formula  system  theory  remark  O 1s core-level binding energy shift relative to the O average in the defect-free film [eV]
a-InGaZnO4 (low density, 5.24 g/cc)  O atom (neighbours Zn at 1.92 Å (which has 4 O), Zn at 2.11 Å (5 O), In at 2.12 Å (6 O), In at 2.16 Å (6 O)), quenched, defect-free, sample ID 2  r2SCAN ΔSCF  not checked against measurements; a learned potential made the glass  -0.43